Calculated properties

## gaseous LaCl2I⁺, doublet, cation of: dichloroiodolanthanum
ωB97X-D3(BJ) results
max. Hirshfeld spin on any one Cl atom: 0.24
Hirshfeld spin on I: 0.75

## gaseous TaCl4(OMe)⁺, doublet, cation of: tetrachloro(methoxo)tantalum
ωB97X-D3(BJ) results
max. Hirshfeld spin on any one Cl atom: 0.50
Hirshfeld spin population on the methoxy ligand: 0.00